Calculated properties

PdCuSn2 (Pmma); DFT (PBE); ΔE_f -0.25 eV per atom
TiNbCu2Al4 (#115); DFT (PBE); ΔE_f -0.21 eV per atom
InGaSeTe, 2D form, bilayer, 180° twist, Se on top of Te; PBE+D3(BJ) (remark: doubtful); IP 4.62 eV
CsKPtC2 (P2/m), 1 + 1 superlattice; DFT (PBEsol); ΔE_f -0.03 eV per atom
LiTaNCl (P-6m2); DFT (PBEsol) (remark: doubtful); density of states within about 0.4 eV of the Fermi energy 0.405 states/eV per atom
Pb2HfZrO6 (#99), superlattice, 1/1 stacking; DFT (PBEsol); ΔE_f -2.61 eV per atom
GaTe, 2D form, bilayer, 180° twist, Te on top of Ga; PBE+D3(BJ); cell length a 4.073 Å; average nearest-neighbour interatomic distance 2.564 Å; thickness d from the bottommost to the topmost atom 13.38 Å; spacing d between monolayer centers in the bilayer 8.364 Å
Cd3ZnS2TeSe (#6), superlattice, 2/2 stacking; PET-MAD-S 1.6 (machine-learned potential); mean atomic volume 26.9 Å^3/atom
LiSc (#129), superlattice, 2/2 stacking; DFT-LDA; density of states within about 0.4 eV of the Fermi energy 1.197 states/eV per atom
Ag4TiSe4 (#121); PET-MAD-S 1.6 (machine-learned potential); mean atomic volume 25.0 Å^3/atom
Ni2SeS (#187), superlattice, 1/1 stacking; DFT (PBE); ΔE_f -0.24 eV per atom
LaYCF (#166), superlattice, 4/4 stacking; PET-MAD-S 1.6 (machine-learned potential); ΔE_f -1.75 eV per atom
NbWMo2C2Si2 (#156), superlattice, 1/1 stacking; DFT (r2SCAN); mean atomic volume 12.9 Å^3/atom
MgCdZn2O4 (#123), superlattice, 1/1 stacking; SevenNet-l3i5 (machine-learned potential); mean atomic volume 11.1 Å^3/atom
ZnHgSTe (#156); PET-MAD-S 1.6 (machine-learned potential); mean atomic volume 27.2 Å^3/atom
Ti2Pt2SiGe (#115), superlattice, 1/1 stacking; DFT-LDA; mean atomic volume 16.7 Å^3/atom
SbGaSe2S, sheet, two layers, turned 180°, Se over S; PET-MAD-S 1.6+D3(BJ) (machine-learned potential); bilayer E_bind per unit area 0.212 J/m2
LaCoNiGe2 (P4/nmm), 1 + 1 superlattice; DFT-LDA (remark: doubtful); magnetic moment 0.09 Bohr magnetons per atom
NbWTa2S3Te3Se2 (P3m1), 2 + 2 superlattice; vdW-DF; density of states within about 0.4 eV of the Fermi energy 0.615 states/eV per atom
GaBIn2P4 (P-4m2), 2 + 2 superlattice; DFT (PBE) (remark: doubtful); average electron effective mass 0.15 m_0
LuZr (#187), superlattice, 3/3 stacking; MACE-MPA-0 (machine-learned potential); mean atomic volume 25.9 Å^3/atom
WSeTe, 2D form; SCAN (remark: doubtful: it includes the strain energy of another functional's geometry); ΔE_f -0.21 eV per atom
VPO3, sheet, two layers, parallel, O over a deeper O; hybrid DFT (HSE06) (remark: doubtful: the cells may be in different spin or electronic states, so their differences needn't come from the stated change); electron affinity (EA) 3.23 eV
CaCl2, 2D form, 2L, θ = 0°, Cl aligned over a deeper Cl atom; HSE06@PBE; computed band-gap energy 7.24 eV